DFT results

Formula  Space group  System  Theory  Result
monoclinic ZnCu2SiSe3S  Cm, #8  -  derived from a search for surface states (r²SCAN)  share of the crystal's semilocal gap that the face keeps 100 %
triclinic SnCsSe3  P-1, #2  -  DFT-r2SCAN  electronic permittivity by r2SCAN 5.79
triclinic RuZr7Sr8O24(11-1) slab  P-1, #2  -  DFT-r2SCAN  surface energy 1.35 J/m²
monoclinic MoGdO4F  P2_1/c, #14  Va_Mo^{0}, in the molybdenum-rich limit  DFT-r2SCAN  formation energy 11.94 eV
wurtzite zinc telluride  P6_3mc, #186  -  an optimally tuned hybrid (PBE-based)  tuned share of exact exchange at short range 32.5 %; spread of the Wannier function that it's tuned on 3.64 Å²
YRhSi2  Cmcm  -  DFT-r2SCAN  mean energy of a set of vacancies 1.67 eV
orthorhombic Ga5Ir6Mg  Cmmm, #65  -  DFT-r2SCAN  formation energy -0.51 eV per atom
rhombohedral Ti3La4O12  R-3, #148  -  r²SCAN+U  density 6.31 g/cm³; energy above competing phases 8 meV/atom